First-principles data

Calculations on a near-interface arsenic vacancy at the Al2O3/In0.5Ga0.5As(001) interface with cation termination (7.9 Å into the In0.5Ga0.5As from interface 1, the upper cation-terminated (001) face of In0.5Ga0.5As against Al2O3, at a site bonded to 2 Ga + 2 In) with HISS (remark: one site in one model; one charge is only metastable; the defect moves or rebonds away from this site; not converged with the cell's size; the same calculation in HSE06 missed its lab check) yield an ε(-1/-3) − E_VBM, In0.5Ga0.5As of 1.27 eV and an ε(-2/-3) − E_VBM, In0.5Ga0.5As of 1.14 eV.